{"compound": "AlIrBaO6", "space_group": "P312", "system": "neutral Ar in an interstitial position (Ar_i), 54-atom host supercell", "method": "B3LYP", "computed largest energy gap near the Fermi level [eV]": 1.241, "computed gap between the highest occupied and lowest unoccupied levels [eV]": 1.241}
{"compound": "Re3Fe3AlGa", "space_group": "Fmmm", "method": "PET-OMat-S (machine-learned potential)", "volume per atom [Å³ per atom]": 13.5}
{"compound": "Cu4MnSc5", "space_group": "P4/mmm", "method": "MACE-MPA-0 (machine-learned potential)", "VRH shear modulus G [GPa]": 39.51, "Young's modulus E in the Hill approximation [GPa]": 98.93, "elastic stiffness coefficient c11 [GPa]": 114.5, "elastic stiffness coefficient c12 [GPa]": 43.95, "elastic stiffness coefficient c13 [GPa]": 42.88, "elastic stiffness coefficient c33 [GPa]": 110.4}
{"compound": "AgLa5Mg4", "space_group": "P4/mmm", "system": "In incorporated on the Ag sublattice (InAg), 1 out of 4", "method": "r2SCAN", "density of electronic states g(E) within roughly 0.4 eV on either side of the Fermi level [states/eV per atom]": 1.007}
{"compound": "Ni2PtMo", "space_group": "Pnma", "system": "Al incorporated on the Pt sublattice (AlPt), 1 out of 8", "method": "r2SCAN", "energy of substitution [eV]": 0.13}
{"compound": "(110)-oriented MoYN3 surface", "space_group": "Pmc21", "system": "12.1 Å thick", "method": "LDA", "ionization potential (IP) [eV]": 6.26}
{"compound": "Sc3AuAl2", "space_group": "P4/mmm", "system": "(110) surface, 7.2 Å film", "method": "PBEsol", "computed band-gap energy [eV]": 0.00}
{"compound": "ZnCaGe", "space_group": "P63/mmc", "method": "r2SCAN+SOC", "density of electronic states g(E) within roughly 0.4 eV on either side of the Fermi level [states/eV per atom]": 0.229}
{"compound": "Bi2SrLi4", "space_group": "R-3m", "system": "neutral Bi vacancy defect (VBi), 49-site supercell, all Δμ = 0 relative to the elemental phases", "method": "PBEsol", "remark": "doubtful", "formation energy [eV]": 2.98}
{"compound": "SnTi2", "space_group": "P63/mmc", "system": "Pb incorporated on the Ti sublattice (PbTi) (11-fold site), 1 out of 24", "method": "r2SCAN+SOC", "density of electronic states g(E) within roughly 0.4 eV on either side of the Fermi level [states/eV per atom]": 0.847}
{"compound": "CrMo2WN4", "space_group": "P-6m2", "system": "C incorporated on the N sublattice (CN) (next to 3 Mo and 3 W), 1 out of 16", "method": "r2SCAN", "energy of substitution [eV]": 0.41}
{"compound": "CdZrF6 (cadmium hexafluorozirconate)", "space_group": "Fm-3m", "system": "(001) face, 12.7 Å thick", "method": "PBEsol", "ionization potential (IP) [eV]": 9.55}